ordered HfAs0.5P0.5 (space group P63/mmc) by DFT (PBEsol) (remark: without LO-TO splitting) => ω_max(Γ) 390 cm^-1
TiTaMnIr (space group F-43m) by DFT (PBEsol) (remark: without LO-TO splitting) => ω_max(Γ) 243 cm^-1
Pt2NiSi4 (space group R-3m) by SevenNet-0 (machine-learned potential) (remark: without LO-TO splitting) => ω_max(Γ) 347 cm^-1
La4PdZn (space group P4/mcc) by PET-OMAD-S (machine-learned potential) (remark: without LO-TO splitting) => ω_max(Γ) 139 cm^-1
Ni5Cu6 (space group C2/m) by SevenNet-0 (machine-learned potential) (remark: without LO-TO splitting) => ω_max(Γ) 238 cm^-1
Hf6GaSb2 (space group P-62m) by MACE-MPA-0 (machine-learned potential) (remark: without LO-TO splitting) => ω_max(Γ) 207 cm^-1
Mg2PtSn (space group P63/mmc) by AM05 (remark: without LO-TO splitting) => ω_max(Γ) 314 cm^-1
AuInSb (space group P3m1) by DFT (PBEsol) (remark: without LO-TO splitting) => ω_max(Γ) 122 cm^-1
HfInSe2 (space group R3m) by SevenNet-l3i5 (machine-learned potential) (remark: without LO-TO splitting) => ω_max(Γ) 209 cm^-1
MoCoNi2 (space group I4/mmm) by DFT (PBEsol) (remark: without LO-TO splitting) => ω_max(Γ) 272 cm^-1
Ti2RuNi2Al5 (space group P4/mmm) by MACE-MPA-0 (machine-learned potential) (remark: without LO-TO splitting) => ω_max(Γ) 353 cm^-1
Cs5AgBr4 (space group I4/mmm) by DFT (PBEsol) (remark: without LO-TO splitting) => ω_max(Γ) 90 cm^-1